First-principles data

r2SCAN meta-GGA gives Li₄ZnP₂ in #166 a theoretical least direct gap of 0.96 eV.